| Compound | Symmetry | Method | Curie Weiss temperature [K] |
|---|---|---|---|
| LiTl2MnCl5 | Cmc21 | r²SCAN+U+rVV10 | 0.28 |